DFT results

- Bi2CoIrSe2 (No. 4): r2SCAN+rVV10 ΔE_f -0.24 eV/atom
- gallium(III) sulfide (Ga2S3) (No. 36), (110) surface: DFT-r2SCAN ionization energy 6.50 eV
- Ca3CdZnAs2S2 (No. 10): r2SCAN+rVV10 modulus of rigidity (G) 39 GPa, Young's modulus E 96 GPa
- BaSrC3 (No. 12): DFT-HSE06 computed energy band gap 0.91 eV
- BiGaO3 (R3c): r2SCANh magnetic moment per atom 0.00 μB per atom
- SrMg4Te5 (P213): r2SCAN+rVV10 atomic volume 33.6 A^3/atom
- Ti2VOs3 (No. 164): DFT-r2SCAN (remark: the magnetic order is undecided) magnetic moment per atom 0.04 μB per atom
- (010)-oriented Mg2ZnTe3 surface (No. 9): HSE06, as a correction to r2SCAN+rVV10 ionisation energy (IE) of the most stable crystal face calculated with HSE06 6.16 eV, HSE06 electron affinity 3.23 eV